DFT results

trigonal silver yttrium double molybdate [P-3m1, No. 164] by PBEsol → computed band gap Eg 3.02 eV
orthorhombic La3Se2S [Immm, No. 71] by r2SCAN → cell volume per atom 27.4 Å³ per atom
KYNb2O6 [I-42m] by LAK → cell volume per atom 12.9 Å³ per atom
monoclinic As2Te5 [C2/m, No. 12] by rev-vdW-DF2 → ΔEf 0.05 eV per atom
hexagonal Pd6Ge2Si [P-62m, No. 189] by rMS-RPBEl → cell volume per atom 14.6 Å³ per atom
TaSn2S2Se4 [C2/m], +2.25% shear strain between [010] and [100] by LDA → average DOS within approximately ±0.2 eV of the Fermi level 0.224 states/eV per atom
CuMo8 [I4/mmm], on the lattice of TiMo8 by SG4 → average DOS within approximately ±0.2 eV of the Fermi level 0.791 states/eV per atom
triclinic C7H9NO2S [P1, No. 1], at 3 GPa by HSE06+D3 → computed direct gap Eg,dir 4.908 eV
cubic TaPt [Pm-3m, No. 221] by EAM (force field) (remark: without LO-TO splitting) → highest phonon wavenumber at q = 0 (without LO–TO splitting) 127 1/cm
tetragonal InGa2AlSb4 [I-4, No. 82] by LDA → average electron effective mass 0.03 mₑ
orthorhombic Ti15Cd6Bi2As [Fmmm, No. 69] by PBEsol → bulk modulus K 112 GPa
cubic Mo7Ni [Im-3m, No. 229] by PBEsol → bulk modulus K 270 GPa
trigonal Hf6Al2O [P-3m1, No. 164], fixed Ti6Al2O cell by PBEsol → average DOS within approximately ±0.2 eV of the Fermi level 0.845 states/eV per atom
tetragonal Y2PdMn3Sn4 [P-4m2, No. 115] by HSE12 → computed band gap Eg 0.00 eV
tetragonal TaTiAlMo5 [I4mm, No. 107] by HSE06 → average DOS within approximately ±0.2 eV of the Fermi level 0.674 states/eV per atom
BaPbTa2O6 [P4/mmm], -2% biaxial strain in the (001) plane by PBEsol → computed band gap Eg 0.00 eV
tetragonal Y5Cu4Ga [P4/mmm, No. 123], +2.4% [001] uniaxial strain by r2SCAN (remark: doubtful) → strain energy 3.962 meV/atom
tetragonal Cu2AuAl [P4/mmm, No. 123], fixed Pd2AuAl cell by PBEsol → average DOS within approximately ±0.2 eV of the Fermi level 0.280 states/eV per atom, mean Fermi velocity ⟨vF⟩ 8.915 10⁵ m/s, elastic stiffness constant C11 130.2 GPa, elastic stiffness constant C12 75.51 GPa, elastic stiffness constant C13 92.29 GPa, elastic stiffness constant C33 82.50 GPa
rhombohedral Sn2Ge11Si [R3m, No. 160] by GFN1-xTB (tight binding) → average DOS within approximately ±0.4 eV of the Fermi level 0.189 states/eV per atom
tetragonal Ti2Ir [I4/mcm, No. 140], fixed Zr2Ir cell by r2SCAN → nearest-neighbor distance averaged over all atoms 2.771 angstrom, mean Ti-site bond distance (CN = 15) 3.293 angstrom
orthorhombic AgSnTlS3 [Cmcm, No. 63], (001) biaxial strain, ε = +1.6% by MS-B86bl → onset of the high-absorption region (α ≥ 10/μm) 1.548 eV, reflectivity at 589 nm 36.92 %, index of refraction n for 589 nm light 3.996, index of refraction n for 193 nm light 1.526, absorption index k at 193 nm 1.497
orthorhombic CoNiCu3 [Imm2, No. 44] by SOGGA → average DOS within approximately ±0.2 eV of the Fermi level 1.020 states/eV per atom, spin polarization near the Fermi level -61.55 %, maximum local spin moment 1.622 μ_B
trigonal Ni6N [P-31m, No. 162] by MACE-MPA-0 (machine-learned potential) → ΔEf 0.03 eV per atom
InMnGe [P4/nmm] by PBEsol (remark: without LO-TO splitting) → highest phonon wavenumber at q = 0 (without LO–TO splitting) 245 1/cm
orthorhombic EuPd6Bi [Cmmm, No. 65] by r2SCAN (remark: doubtful: it includes the strain energy of another functional's geometry) → ΔEf -0.41 eV per atom
tetragonal Rh5MgAl4 [P4/mmm, No. 123] by PET-OMat-S (machine-learned potential) (remark: without LO-TO splitting) → highest phonon wavenumber at q = 0 (without LO–TO splitting) 386 1/cm
trigonal Au2SnP2 [P-3m1, No. 164] by AM05 → average DOS within approximately ±0.2 eV of the Fermi level 0.462 states/eV per atom
rhombohedral InGa2BP4 [R3m, No. 160] by r2SCAN → computed band gap Eg 0.47 eV
triclinic Fr5BrClI3 [P-1, No. 2], P1-type order, 42% pairs of dissimilar atoms by PET-MAD-S 1.6 (machine-learned potential) → bulk modulus K 9 GPa
monoclinic Pb2SbTe2Se [Pm, No. 6] by LDA (remark: doubtful: it includes the strain energy of another functional's geometry) → ΔEf -0.10 eV per atom
hexagonal CoPtFe6 [P-6m2, No. 187] by HISS (remark: not the ground state) → average DOS within approximately ±0.2 eV of the Fermi level 0.360 states/eV per atom, spin polarization near the Fermi level -29.05 %, maximum local spin moment 3.340 μ_B
monoclinic Mg2Ir2Ga3 [C2/m, No. 12], (001) biaxial strain, ε = -2.4% by r2SCAN → d_max from Mg to its first coordination shell 3.283 angstrom, perpendicular strain ε⊥ along the (001) normal 2.632 %